When Na2MoBr6 [R-3] is calculated with r2SCAN+U+rVV10, the electron mass (in the ab plane) is 1.6 m_e and the electron mass (along c) is 1.7 m_e.

We ran r2SCAN on Zr8Rh3Ag [P4/mmm] and found that its plasma frequency is 3.41 eV, its rms Fermi velocity is 3.77 ×10⁵ m/s, its resistivity times mean free path is 17.1 ×10⁻¹⁶ Ω m², its lowest plasma frequency is 2.13 eV, its highest plasma frequency is 3.90 eV and its resistivity times mean free path along best axis is 13.1 ×10⁻¹⁶ Ω m².

When MoPt4Cu [C2/m] is calculated with r2SCAN, the mean Bader basin volume (Mo) is 12.3 Å³, the mean Bader basin volume (Pt) is 16.4 Å³ and the mean Bader basin volume (Cu) is 10.4 Å³.

We ran r2SCAN on Sr2NiPdAl4 [Amm2] and found that its wavelength (dip in reflectance) is 520 nm and its reflectance (dip in reflectance) is 40 %.